{"formula": "In2SbN", "sg": "P-4m2", "xc": "LDA", "electronic density of states near the Fermi level (within about 0.4 eV) [states/eV per atom]": 0.444}
{"formula": "Al2 Co2 Si1 Sn1", "sg": "Imma", "xc": "PBEsol", "electronic density of states near the Fermi level (within about 0.4 eV) [states/eV per atom]": 0.450, "spin polarisation near the Fermi level [%]": 9.74, "GH [GPa]": 67.51, "VRH Young's modulus [GPa]": 171.9, "maximum site-projected spin moment [Bohr magnetons]": 0.488, "Voigt-Reuss-Hill Poisson ratio ν_VRH": 0.273}
{"formula": "Ba3 Nb1 O9 Sn2", "sg": "P-3m1", "xc": "optB86b-vdW", "electronic density of states near the Fermi level (within about 0.4 eV) [states/eV per atom]": 0.217}
{"formula": "HfZrNbN3", "sg": "P-6m2", "xc": "rev-vdW-DF2", "electronic density of states near the Fermi level (within about 0.4 eV) [states/eV per atom]": 0.364}
{"formula": "La2Rh2Ag", "sg": "P2/m", "xc": "r2SCAN", "electronic density of states near the Fermi level (within about 0.4 eV) [states/eV per atom]": 0.558, "highest zone-center phonon frequency of the computed cell [cm-1]": 164.0}
{"formula": "Mg3ZnZr4Rh4", "sg": "I4mm", "xc": "PBEsol", "electronic density of states near the Fermi level (within about 0.4 eV) [states/eV per atom]": 0.605, "GH [GPa]": 56.74, "VRH Young's modulus [GPa]": 144.2, "highest zone-center phonon frequency of the computed cell [cm-1]": 317.0, "excess enthalpy over a mechanical mixture of P4/nmm MgZrRh and P4/nmm ZnZrRh [meV per atom]": 1.335, "Voigt-Reuss-Hill Poisson ratio ν_VRH": 0.271}
{"formula": "Al1 La3 Li3 Mg2 Y3", "sg": "Imm2", "case": "constrained to the La3Y3Zn3Mg2Al lattice", "xc": "HSE06", "electronic density of states near the Fermi level (within about 0.4 eV) [states/eV per atom]": 0.900}
{"formula": "C1 N5 Ta5 W1", "sg": "P3m1", "xc": "r2SCAN", "electronic density of states near the Fermi level (within about 0.4 eV) [states/eV per atom]": 0.212}
{"formula": "Al1 As1 In3 N2 P1", "sg": "Pm", "xc": "HSE06", "electronic density of states near the Fermi level (within about 0.4 eV) [states/eV per atom]": 0.064, "highest zone-center phonon frequency of the computed cell [cm-1]": 525.5, "excess enthalpy over a mechanical mixture of Pmm2 In4N2PAs and Pmm2 Al4N2PAs [meV per atom]": 27.73}
{"formula": "Nb6Pt3CuNi2", "sg": "C2/m", "case": "at 5 GPa", "xc": "r2SCAN-L", "electronic density of states near the Fermi level (within about 0.4 eV) [states/eV per atom]": 0.684}
{"formula": "Ge1 Nb4 Si3 Te4", "sg": "I-42m", "xc": "LDA", "electronic density of states near the Fermi level (within about 0.4 eV) [states/eV per atom]": 0.489}
{"formula": "YInSc2Te2", "sg": "P4mm", "xc": "r2SCAN", "electronic density of states near the Fermi level (within about 0.4 eV) [states/eV per atom]": 0.826, "highest zone-center phonon frequency of the computed cell [cm-1]": 260.4}